{"formula": "Nb_Hf substitution in the TiN(001)/amorphous HfO2/TiN(001) sandwich containing 5.2 extra O per nm²", "case": "mixed N/O site (1 N, 7 O), 2.6 Å from the electrode's outermost plane at interface 1, 8.6×10¹³ cm⁻²", "xc": "LAK", "remark": "one site in one model; only its sign was checked against measurements", "shift of the electron barrier (positive if the effective work function rises) [eV]": -0.16}